Calculated properties

We ran PET-OMAD-S (machine-learned potential) on CsRbTe3 (Cmc21) and found that its E_f is -0.73 eV atom⁻¹.

When the (110) surface of Ni4InSb (Cmcm) (10.9 Å film) is calculated with r²SCAN, the work function Φ is 4.44 eV.